[PBEsol] BaSrPb2S4 (space group P2/m), lattice fixed to that of BaSrPb2Se4: calculated minimum direct band gap = 1.636 eV
[HSE06] Ir3Si2 (space group P-3m1): electronic DOS in a window of about ±0.2 eV centered on the Fermi energy = 0.169 states/eV per atom
[r2SCAN] KInC2O6 (space group R-3): formation energy = -1.77 eV atom⁻¹
[PBEsol] wolframite indium niobate, -0.8% [100] uniaxial strain: calculated minimum direct band gap = 3.398 eV
[LDA] MgWN2 (space group P63/mmc) (remark: doubtful): conduction-band effective mass = 0.64 m_0
[HSE06] InAs (indium arsenide) (space group P63/mmc): electronic DOS in a window of about ±0.2 eV centered on the Fermi energy = 0.292 states/eV per atom, average electron speed at the Fermi level = 8.739 10⁵ m/s
[r2SCAN] Y2Ge3Si2 (space group C2/m): electronic DOS in a window of about ±0.2 eV centered on the Fermi energy = 0.238 states/eV per atom, VRH shear modulus G = 37.35 GPa, Hill-averaged Young's modulus = 95.12 GPa, Voigt-Reuss-Hill Poisson ratio ν_VRH = 0.273, vL (polycrystal) = 4.749 km s⁻¹, transverse acoustic velocity vT in polycrystalline form = 2.653 km s⁻¹
[HSE06+D3(BJ)] TiW2S2Se4 (space group P3m1) (remark: doubtful: it includes the strain energy of another functional's geometry): formation energy = -0.86 eV atom⁻¹
[TM] Os4Pt5 (space group I4/mmm): formation energy = 0.08 eV atom⁻¹
[PBEsol] SnGe2SeTe2 (space group P-3m1), ε_biax = +3% in the (11-20) plane: V/N = 27.0 Å³/atom
[PET-OMat-S (machine-learned potential)] BaInCuTe2Se (space group Cmc21) (remark: without LO-TO splitting): ω_max(Γ) = 162 cm-1
[HSE06] Rb2GeBr2I2 (space group I4/mmm), ε_biax = -1% in the (001) plane: conduction-band effective mass = 0.20 m_0
[GFN1-xTB (tight binding)] HfPd8 (space group I4/mmm): incompressibility = 130 GPa
[r2SCAN+rVV10] Zr8Cr (space group I4/mmm): V/N = 21.5 Å³/atom
[PET-OMat-S (machine-learned potential)] Ta6FeP2 (space group P-62m): V/N = 15.8 Å³/atom
[WC] La2Pd2Tl (space group P4/mbm) (remark: doubtful): electronic DOS in a window of about ±0.2 eV centered on the Fermi energy = 0.563 states/eV per atom